DFT results

Crystal & Symmetry & Functional & Remark & Net magnetic moment [μB per atom] \\
\hline
Cs2BaSnTe4 & I-42m & DFT-r2SCAN & - & 0.0 \\
Co3TiO5 & C2/m, no. 12 & r2SCAN+U & - & 0.0 \\
URuGa & P-62m, no. 189 & DFT-r2SCAN & - & 0.7 \\
Cu2SiTe3 & Cc, no. 9 & DFT-PBE & - & 0.0 \\
ScI3 (scandium triiodide) & P63/mmc, no. 194 & HSE06+D3 & - & 0.0 \\
NaAlB2O5 & P21, no. 4 & DFT-r2SCAN & - & 0.0 \\
LiBeN & Pnma, no. 62 & DFT-PBE & - & 0.0 \\
LaPdO3 & R-3 & DFT-r2SCAN & the magnetic order is undecided & 0.2 \\